First-principles data

[r2SCAN] WZrSi(100) in Pnma, No. 62, thickness t = 10.4 Å: mean nearest-neighbor separation = 2.577 Å, z_max − z_min of the slab's atomic positions = 9.441 Å, shortest interatomic distance d_min = 2.418 Å
[r2SCAN] Ir2Ga in P2/m: density of states N(E) averaged over approximately E_F ± 0.4 eV = 0.521 states/eV per atom
[PBEsol] NaICl2 in P63/mmc, No. 194: C44 = -1.25 GPa
[HLE17] rhombohedral LaAlO3 in R-3c, Pb substituting for La, 1 in 8: total spin magnetic moment of the cell = 0.999 μB, highest spin magnetic moment among all atomic sites = 0.184 μB